Computed values

1. InAlP2 [P-4m2], interstitial Mg: DFT (r2SCAN) (remark: the guest may have taken a host atom's site) Bader charge of the Mg atom (defect charge 0) 1.60 e
2. bare MgO(100), top Mg atom (originally bonded to 5 O) carrying 2 Cl and 2 PEt3 (the surface has 2 H on its O atoms), 1.41 nm² cell: r2SCAN+rVV10 (remark: a state may be metastable; crowded by its periodic images) Bader charge of the Mg atom 1.71 e, total Bader charge of the ligands -1.84 e, outward displacement of the Mg atom 2.28 Å, length of the Mg atom's shortest bond to the surface 1.97 Å, number of the Mg atom's remaining bonds to the surface 1
3. Al8 As7 Sb1 [F-43m], magnesium interstitial, an ordered alloy: DFT (r2SCAN) (remark: the guest may have taken a host atom's site) Bader charge of the Mg atom (defect charge 0) 1.58 e